ZrSnO4 (Cmmm), (100) surface / DFT-r2SCAN / electron affinity χ from a semilocal functional 4.89 eV / ionization potential (semilocal DFT) 7.72 eV
BeMgSe2 (110) (I-42d) / r²SCAN+rVV10 / electron affinity χ from a semilocal functional 3.05 eV / ionization potential (semilocal DFT) 6.22 eV
CsSbF6 (11-20) (R-3) / r²SCAN+rVV10 / electron affinity χ from a semilocal functional 3.77 eV / ionization potential (semilocal DFT) 10.12 eV
wolframite-type WMgO4 (010) (P2/c) / DFT-r2SCAN / electron affinity χ from a semilocal functional 3.47 eV / ionization potential (semilocal DFT) 7.27 eV
PbTeO3 (100) (P41) / r²SCAN+rVV10 / electron affinity χ from a semilocal functional 2.75 eV / ionization potential (semilocal DFT) 5.82 eV
Pb2TeO5 (100) (C2/c) / r²SCAN+rVV10 / electron affinity χ from a semilocal functional 2.91 eV / ionization potential (semilocal DFT) 5.66 eV
Al2Te5 (20-1) (C2/m) / r²SCAN+rVV10 / electron affinity χ from a semilocal functional 3.85 eV / ionization potential (semilocal DFT) 4.96 eV
Cs2GeSe3 (11-1) (C2/m) / r²SCAN+rVV10 (remark: about 0.9 eV more on a face of like energy) / electron affinity χ from a semilocal functional 2.40 eV / ionization potential (semilocal DFT) 4.46 eV